[HSE06] an O vacancy with added 2 F near the interface of SiO2 on 4H-SiC(11-20), 0.6 Å into the amorphous SiO2 from interface 1 (remark: one site in one model; shallow levels aren't counted): charge state stable throughout the bandgap of 4H-SiC = 0.00 e